{"compound": "SiIN(CH3)2 adsorbed on Si-terminated ZrSi2(021) (axes c < a < b)", "method": "RPBE//rev-vdW-DF2", "remark": "the same calculation in rev-vdW-DF2 missed its lab check", "formation energy (against CH4(g), NH3(g), SiH4(g), HI(g) and H2(g)) [eV]": 1.01}
{"compound": "gas-phase reaction RuCpH(CO)2 → RuH(CO)2 + Cp", "method": "ωB97M(2)//PBE0-D3(BJ)", "remark": "not checked against measurements; far from the other functionals", "bond dissociation enthalpy at 298 K [kJ/mol]": 500.8}
{"compound": "4H-SiC", "system": "F_{i}–Vac_{Si} pair, 4H polytype, charge -1, spin 1, on the hexagonal site of Si, about Cs symmetry, nucleus: Si with 4 C at 1.82 to 1.90 Å, 1.82 Å from the atom with the most spin", "method": "PBEsol on HSE06 geometries", "net spin on the atom (in its Voronoi cell) [electrons]": 0.012}
{"compound": "amorphous Si3N4 surface with 4.3 NH2 nm⁻² and 4.3 NH nm⁻²", "system": "reaction C3H8Cl2NSi* + H* → C3H9Cl2NSi at a full inhibitor layer of trichloro(propyl)silane (bound by Si(nPr)Cl3 + H* → SiC3H7Cl2* + HCl; 2.6 per nm²), lateral cell area: 1.16 nm²", "method": "HSE06-D3(BJ)//r2SCAN+rVV10", "remark": "r2SCAN+rVV10 missed its lab check on layers' densities and losses; its edge-sharing tetrahedra may be unusually reactive; one patch of a glass that a learned potential made; the slab has a lower form", "activation barrier [eV]": 2.74}
{"compound": "reaction NiHCl(g) + e⁻ → NiH⁻(g) + Cl(g)", "method": "PBE0-D3(BJ)//ωB97X-D3(BJ)", "remark": "not checked against measurements; a ground state's spin is unsure", "thermochemical threshold energy at 0 K [eV]": 3.01}
{"compound": "the gas-phase ion-pair formation e⁻ + CFI3 → CFI2⁺ + I⁻ + e⁻", "method": "PBE0-D3(BJ)//ωB97X-D3(BJ)", "remark": "not checked against measurements", "thermochemical threshold energy at 0 K [eV]": 6.48}
{"compound": "amorphous InGaZnO4 of low density (5.24 g/cm³)", "system": "In atom (bonded to 6 O; 3.42 Å from the defect) at interstitial H (charge -1; as H on metal; nearest metals Ga at 1.6 Å, In at 2.7 Å, Ga at 2.7 Å, Ga at 2.9 Å and Zn at 2.9 Å)", "method": "r2SCAN meta-GGA", "remark": "such values missed their lab check, which had only other elements; a learned potential made the glass; usually not the lowest form at this charge; the sign means little, as η is near 1", "quadrupole coupling C_Q of ¹¹⁵In [MHz]": 248, "field-gradient asymmetry η": 0.96}
{"compound": "adsorbate-free Si(001)-(2×1)", "system": "reaction PH2C(CH3)3(g) → PHC(CH3)3* + H* (dissociative adsorption) at neighbouring atoms of two dimers in one row (bare Si and bare Si), 2.36 nm² slab cell", "method": "r2SCAN+rVV10", "zero-point correction to the activation barrier (from the adsorbed state) [eV]": -0.12, "zero-point correction to the transition-state energy (relative to the separated reactants) [eV]": -0.08, "zero-point correction to the adsorption energy before reaction [eV]": 0.04}
{"compound": "gas-phase conversion of SiH2I2 to SiHI2OCHO via protonolysis by HCOOH with release of H2", "method": "transition-state theory with Eckart tunneling on ωB97M-V//ωB97X-D3(BJ)", "remark": "this method missed its lab check on rates", "log10 of the reaction probability per collision (100 °C, high-pressure limit)": -18.3, "log10 of the reaction probability per collision (200 °C, high-pressure limit)": -15.7, "log10 of the reaction probability per collision (300 °C, high-pressure limit)": -14.0, "log10 of the reaction probability per collision (400 °C, high-pressure limit)": -12.8}
{"compound": "anatase-phase TiO2 with 2 Er substituted for Ti and 1 O atom removed in a cell of 16 formula units", "system": "lowest-energy arrangement identified, zero stress, space group P1, ideal anatase setting with a ≤ b, monodomain, clamped (constant-strain) response at 0 K", "method": "r2SCAN+rVV10 with PBEsol's Born charges and ε∞", "remark": "this method missed its lab check; the anatase cell is probably only metastable; functionals disagree on whether it's polar; the cell is polar, so this may be a frozen ferroelectric's response", "mean static permittivity": 43.1, "static permittivity along a": 47.5, "static permittivity along b": 57.6, "static permittivity along c": 24.3}
{"compound": "amorphous Al2O3 with 7.2×10¹⁴ OH/cm²", "system": "reaction SiMe(NMe2)3 → SiMe(NMe2)2* + NMe2* (SiMe(NMe2)3 = tris(dimethylamino)(methyl)silane), lateral cell area: 1.11 nm²", "method": "HSE06-D3(BJ)//r2SCAN+rVV10", "remark": "not checked against measurements; one patch of a glass that a learned potential made; other bonds change too; the slab has a lower form", "reaction energy (from the separated reactants to the adsorbed products) [eV]": -1.36}
{"compound": "the reaction Ru(Me-amd)2(CO)* → Ru(Me-amd)(CO)* + Me-amd* on Ru(10-15)", "system": "Me-amd: N,N'-dimethylacetamidinate", "method": "r2SCAN+rVV10//rev-vdW-DF2", "remark": "this method puts whole depositions too far uphill", "reaction energy (each species adsorbed separately) [eV]": -0.75}
{"compound": "unsupported 5-cation-layer ZrO2 (211) slab cleaved from the antipolar Pbca phase", "system": "orientation referred to a 10.1 Å × 5.3 Å × 5.1 Å cell, in-plane strain ε_xx = ε_yy = -1.5%, uncovered faces", "method": "r2SCAN+rVV10", "remark": "not checked against measurements", "surface energy (mean of both faces, relative to the equally strained crystal) [J/m²]": 1.41, "energy relative to the bulk monoclinic (P21/c) phase without strain [meV per cation]": 431.0, "energy of the equally strained crystal that it was cut from relative to the bulk monoclinic (P21/c) phase without strain [meV per cation]": 41.0, "magnitude of the difference between its faces' vacuum levels [eV]": 0.00}
{"compound": "the transition state of the gas-phase protolysis Ru(CH3)Cp(CO)2 + HI → RuCpI(CO)2 + CH4", "system": "singlet path", "method": "ωB97X-D3(BJ)", "Ru-C distance (breaking bond) [Å]": 2.28, "Ru-C Mayer bond order (breaking bond)": 0.67, "H-I distance (breaking bond) [Å]": 2.03, "H-I Mayer bond order (breaking bond)": 0.53, "Ru-I distance (forming bond) [Å]": 3.72, "Ru-I Mayer bond order (forming bond)": 0.08}
{"compound": "Ag", "space_group": "No. 225", "system": "free-standing [100] NW (diameter 1.55 nm), 45 atoms per unit cell", "method": "r2SCAN meta-GGA", "mean change in bond length on relaxing from the ideal cut [%]": -0.8, "largest distance between nuclei across the wire [Å]": 14.5}
{"compound": "Sr-substituted polar orthorhombic HfO2 with Sr on 6.25% of cation sites and 3.12% of the O sites vacant to compensate it", "system": "(111) film, ε_xx = ε_yy = -2%, single SQS cell (Hf30Sr2O62)", "method": "r2SCAN+rVV10", "remark": "not checked against measurements", "lattice constant a [Å]": 5.220, "lattice constant b [Å]": 4.992, "lattice constant c [Å]": 5.071}